Simulation summary

compound; symmetry; case; theory; formation enthalpy [eV per atom]
Sb6S4Se2Te3; Cm; 2D form, 1-layer slab; rVV10; -0.19